Simulation summary

According to harmonic transition-state theory on rev-vdW-DF2, the reaction Mo(PhMe)2* → Mo(cyclo[C(CH2)CHCHCHCHCH])(PhMe)* + H* on Mo(110) precovered with 9.1 O per nm² (1.75 nm² cell) (remark: this method missed its lab check on clean surfaces' barriers; the barrier may be too high, as the path starts above the reactants' lowest state; the layer rearranges into a higher form than its reference, and a lower one may exist) has a log10 of the reverse rate constant in s⁻¹ at 300 °C, per site at unit coverages of -9.1.
At the harmonic transition-state theory on RPBE//rev-vdW-DF2 level, the reaction Ir(C2H4)2(acac)* + H* → Ir(C2H4)2* + Hacac* on Ir(100) (Hacac: acetylacetone (enol), acac: acetylacetonate) (remark: a bond is so stretched that an adsorbate may be little more than its pieces; the saddle is only one stage's, and another may be higher; DFT didn't follow the whole path; an earlier saddle may be higher) shows a log10 of the reverse rate constant in s⁻¹ at 300 °C, per site at unit coverages of -5.0.